Simulation summary

crystal; case; theory; remark; ¹⁷O quadrupole coupling constant (C_Q) [MHz]; asymmetry parameter η of the electric field gradient tensor
amorphous InGaZnO4; "O atom (bonded to 1 In, 2 Ga and 1 Zn; 3.94 Å from the defect) at interstitial H (charge -1; as H on metal; nearest metals Ga at 1.9 Å, In at 1.9 Å, Ga at 3.2 Å, Ga at 3.2 Å and Ga at 3.4 Å)"; r2SCAN; "such values missed their lab check; a learned potential made the glass; usually not the lowest form at this charge; includes a lasting rearrangement of the glass"; 3.08; 0.36